Computed values

lanthanum lutetium oxide (LaLuO3) (R-3c) by MS2 => softest optical mode frequency at q = 0 (negative if unstable) -112.8 cm^-1
Hf3Ru2CoAs3 (Amm2), +1.5% biaxial strain in the (001) plane by MACE-MPA-0 (machine-learned potential) => strain-induced change in total energy 6.867 meV per atom, mean in-plane stress σ_∥ (positive = tensile) 4.505 GPa
Hg2Pb3Se5 (C2/m) by MACE-MPA-0 (machine-learned potential) => ΔH_f -0.35 eV per atom
Tl4HfSnF12 (P-3m1) by HSEsol => calculated band-gap energy 5.33 eV